1. Mo1 Ru5 (P-6m2): PBE density of states within about 0.4 eV of the Fermi energy 0.869 states/eV per atom